Calculated properties

Bi2AsS2 (010) surface (No. 12), 6.1 Å thick
functional: hybrid DFT (HSE06)
VBM depth below vacuum: 5.3 eV

SrGeF, (11-20)-oriented film, thickness ≈ 8 Å, indices referred to the ordered cell, Sn substituted for the outermost Ge
functional: BLYP
VBM depth below vacuum: 2.9 eV

InGaP2 (indium gallium phosphide) (No. 26), (110) facet, 10.3 Å thick
functional: HSE12s
VBM depth below vacuum: 5.6 eV

In4AlAsSb4 (100) surface (No. 44), 9.0 Å thick
functional: vdW-DF2
VBM depth below vacuum: 4.9 eV

CdHg4Te5 (Imm2), (100) surface, 4.6 Å film
functional: DFT-PBEsol
VBM depth below vacuum: 5.1 eV

MgCdSSe (010) surface (No. 8), 6.3 Å thick
functional: DFT (r2SCAN)
VBM depth below vacuum: 6.3 eV

KNa2P (potassium sodium phosphide) (No. 225), (110) facet, 5.1 Å thick
functional: hybrid DFT (HSE06)
VBM depth below vacuum: 2.4 eV

LiInSi2O6 (001) surface (No. 15), 10.1 Å thick
functional: hybrid DFT (HSE06)
VBM depth below vacuum: 7.2 eV